When Ba3OsO6 (space group P-1) is calculated with r2SCAN, the Os spin moment magnitude (with SOC) is 0.82 μ_B.

When orthorhombic rubidium silver manganese telluride RbAgMnTe₂ (space group Cmme) is calculated with r2SCAN+rVV10, the Mn spin moment magnitude (with SOC) is 4.26 μ_B.

We ran r2SCAN+U on rhombohedral barium iron tungsten oxide Ba₂FeWO₆ (space group R-3m) and found that its Fe spin moment magnitude (with SOC) is 3.46 μ_B.

We ran r2SCAN+rVV10 on cubic mercury manganese telluride Hg₃MnTe₄ (space group P-43m) and found that its Mn spin moment magnitude (with SOC) is 4.34 μ_B.

We ran r2SCAN+U+rVV10 on tetragonal lithium thallium iron bromide LiTlFeBr₄ (space group I-4) and found that its Fe spin moment magnitude (with SOC) is 3.57 μ_B.

When rhombohedral lithium protactinium iridium oxide Li₂PaIrO₆ (space group R-3) is calculated with r2SCAN, the Ir spin moment magnitude (with SOC) is 0.70 μ_B.

When tetragonal lithium calcium plutonium fluoride Li₂CaPuF₈ (space group I-4) is calculated with r2SCAN+U, the Pu spin moment magnitude (with SOC) is 3.41 μ_B and the net spin moment with SOC is 3.85 μB per formula unit.

We ran r2SCAN+rVV10 on Rb2TcI2Cl4 (space group I4/mmm) and found that its Tc spin moment magnitude (with SOC) is 2.07 μ_B.

We ran r2SCAN+rVV10 on orthorhombic cesium potassium platinum oxide CsK₂PtO₂ (space group Pnnm) and found that its Pt spin moment magnitude (with SOC) is 0.33 μ_B, its O spin moment magnitude (with SOC) is 0.18 μ_B and its net spin moment with SOC is 0.83 μB per formula unit.

We ran r2SCAN on trigonal Ta-Nb-Fe-Ga compound Ta₂NbFe₈Ga (space group P3m1) and found that its Nb spin moment magnitude (with SOC) is 0.39 μ_B and its net spin moment with SOC is 16.00 μB per formula unit.

We ran r2SCAN+rVV10 on trigonal lead indium plutonium bromide PbInPuBr₆ (space group P-31c) and found that its Pu spin moment magnitude (with SOC) is 4.64 μ_B and its net spin moment with SOC is 4.86 μB per formula unit.

When monoclinic lithium thallium protactinium telluride LiTlPaTe₃ (space group P2₁/m) is calculated with r2SCAN+rVV10, the Pa spin moment magnitude (with SOC) is 0.95 μ_B.